## YAlO3 (R32), -1% uniaxial strain along [0001]
PBEsol results
remark: without LO-TO splitting
top zone-centre optical mode: 700 cm-1